Calculated properties

Formula, Symmetry, Theory, Remark, Enthalpy of mixing ΔH_mix with respect to pure Fd-3m carbon and Fd-3m germanium [meV atom⁻¹]
GeC7, "P-43m, No. 215", PET-OMat-S (machine-learned potential), -, 689.3
Ge3C5, P-43m, GGA-PBEsol, doubtful: it includes the strain energy of another functional's geometry, 754.8